gas-phase dissociative ionization e⁻ + SiF(NMe2)2 → SiF(NMe2) + NMe2⁺ + 2 e⁻ / ωB97M-V//ωB97X-D3(BJ) (remark: not checked against measurements; a ground state's spin is unsure; the ion is taken intact, though it has a lower isomer) / E$_{th}$ (thermochemical, 0 K): 10.54 eV